Calculated properties

r²SCAN+SOC gives CsAcNb2O7 [P4/mmm] a VB spin splitting of 0.00 meV, a valence-band linear Rashba/Dresselhaus spin-splitting coefficient of 0.00 eV Å, a conduction-band spin splitting Δc of 0.00 meV and a linear spin-splitting coefficient of the conduction band of 0.00 eV Å. r²SCAN+SOC predicts that Ga2Te5 [C2/m] has a VB spin splitting of 0.00 meV, a valence-band linear Rashba/Dresselhaus spin-splitting coefficient of 0.00 eV Å, a conduction-band spin splitting Δc of 0.00 meV and a linear spin-splitting coefficient of the conduction band of 0.00 eV Å. r²SCAN+SOC predicts that C26H40FeN2O2 [P-1] has a VB spin splitting of 0.00 meV, a valence-band linear Rashba/Dresselhaus spin-splitting coefficient of 0.00 eV Å, a conduction-band spin splitting Δc of 0.00 meV and a linear spin-splitting coefficient of the conduction band of 0.00 eV Å. r²SCAN+SOC gives RbAgSe [P-6m2] a VB spin splitting of 0.00 meV and a conduction-band spin splitting Δc of 0.00 meV. r²SCAN+SOC predicts that Fr2VSe2S [C2/m] has a VB spin splitting of 0.00 meV, a valence-band linear Rashba/Dresselhaus spin-splitting coefficient of 0.00 eV Å, a conduction-band spin splitting Δc of 0.00 meV and a linear spin-splitting coefficient of the conduction band of 0.00 eV Å. r²SCAN+SOC predicts that C15H13FN2O [C2] has a VB spin splitting of 0.00 meV and a conduction-band spin splitting Δc of 0.00 meV. r²SCAN+SOC predicts that bismuth tetratitanate (Bi2Ti4O11) [C2/m] has a VB spin splitting of 0.00 meV, a valence-band linear Rashba/Dresselhaus spin-splitting coefficient of 0.00 eV Å, a conduction-band spin splitting Δc of 0.00 meV and a linear spin-splitting coefficient of the conduction band of 0.00 eV Å. r²SCAN+SOC predicts that barium metasilicate (BaSiO3) [R-3m] has a VB spin splitting of 0.00 meV, a valence-band linear Rashba/Dresselhaus spin-splitting coefficient of 0.00 eV Å, a conduction-band spin splitting Δc of 0.00 meV and a linear spin-splitting coefficient of the conduction band of 0.00 eV Å. r²SCAN+SOC predicts that Tl2BiAuCl6 [P1] has a VB spin splitting of 12 meV, a valence-band linear Rashba/Dresselhaus spin-splitting coefficient of 0.09 eV Å, a conduction-band spin splitting Δc of 18 meV and a linear spin-splitting coefficient of the conduction band of 0.37 eV Å. r²SCAN+SOC gives La4N2Se3 [C2/m] a VB spin splitting of 0.00 meV, a valence-band linear Rashba/Dresselhaus spin-splitting coefficient of 0.00 eV Å, a conduction-band spin splitting Δc of 0.00 meV and a linear spin-splitting coefficient of the conduction band of 0.00 eV Å. r²SCAN+SOC predicts that SrCa2Sc6O12 [P-3] has a VB spin splitting of 0.00 meV, a valence-band linear Rashba/Dresselhaus spin-splitting coefficient of 0.00 eV Å, a conduction-band spin splitting Δc of 0.00 meV and a linear spin-splitting coefficient of the conduction band of 0.00 eV Å. r²SCAN+SOC gives C10H12N8S2Zn [C2/c] a VB spin splitting of 0.00 meV, a valence-band linear Rashba/Dresselhaus spin-splitting coefficient of 0.00 eV Å, a conduction-band spin splitting Δc of 0.00 meV and a linear spin-splitting coefficient of the conduction band of 0.00 eV Å. r²SCAN+SOC predicts that Cs3SrPb2Cl9 [P-3m1] has a VB spin splitting of 0.00 meV, a valence-band linear Rashba/Dresselhaus spin-splitting coefficient of 0.00 eV Å, a conduction-band spin splitting Δc of 0.00 meV and a linear spin-splitting coefficient of the conduction band of 0.00 eV Å. r²SCAN+SOC predicts that Y3TaO7 [Cmcm] has a VB spin splitting of 0.00 meV, a valence-band linear Rashba/Dresselhaus spin-splitting coefficient of 0.00 eV Å, a conduction-band spin splitting Δc of 0.00 meV and a linear spin-splitting coefficient of the conduction band of 0.00 eV Å. r²SCAN+SOC gives BaScHO2 [P3221] a VB spin splitting of 0.00 meV and a conduction-band spin splitting Δc of 0.00 meV. r²SCAN+SOC predicts that NH4CdCl3 [Pnma] has a VB spin splitting of 0.00 meV, a valence-band linear Rashba/Dresselhaus spin-splitting coefficient of 0.00 eV Å, a conduction-band spin splitting Δc of 0.00 meV and a linear spin-splitting coefficient of the conduction band of 0.00 eV Å. r²SCAN+SOC gives diantimony triselenide (Sb2Se3) [P21/m] a VB spin splitting of 0.00 meV, a valence-band linear Rashba/Dresselhaus spin-splitting coefficient of 0.00 eV Å, a conduction-band spin splitting Δc of 0.00 meV and a linear spin-splitting coefficient of the conduction band of 0.00 eV Å. r²SCAN+SOC predicts that C8H17N3O4 [P21] has a VB spin splitting of 0.00 meV and a conduction-band spin splitting Δc of 0.00 meV. r²SCAN+SOC gives TiICl3 [P21/m] a VB spin splitting of 0.00 meV, a valence-band linear Rashba/Dresselhaus spin-splitting coefficient of 0.00 eV Å, a conduction-band spin splitting Δc of 0.00 meV and a linear spin-splitting coefficient of the conduction band of 0.00 eV Å. r²SCAN+SOC gives AcS2 [P21/c] a VB spin splitting of 0.00 meV, a valence-band linear Rashba/Dresselhaus spin-splitting coefficient of 0.00 eV Å, a conduction-band spin splitting Δc of 0.00 meV and a linear spin-splitting coefficient of the conduction band of 0.00 eV Å. r²SCAN+SOC gives Ag3SCl [P21] a VB spin splitting of 4 meV, a valence-band linear Rashba/Dresselhaus spin-splitting coefficient of 0.14 eV Å, a conduction-band spin splitting Δc of 0.00 meV and a linear spin-splitting coefficient of the conduction band of 0.09 eV Å. r²SCAN+SOC gives K6SrCl8 [Fm-3m] a VB spin splitting of 0.00 meV, a valence-band linear Rashba/Dresselhaus spin-splitting coefficient of 0.00 eV Å, a conduction-band spin splitting Δc of 0.00 meV and a linear spin-splitting coefficient of the conduction band of 0.00 eV Å. r²SCAN+SOC predicts that perovskite caesium calcium hydride [Pm-3m] has a VB spin splitting of 0.00 meV, a valence-band linear Rashba/Dresselhaus spin-splitting coefficient of 0.00 eV Å, a conduction-band spin splitting Δc of 0.00 meV and a linear spin-splitting coefficient of the conduction band of 0.00 eV Å. r²SCAN+SOC predicts that Tl3POS3 [P63] has a VB spin splitting of 4 meV, a conduction-band spin splitting Δc of 20 meV and a linear spin-splitting coefficient of the conduction band of 0.24 eV Å.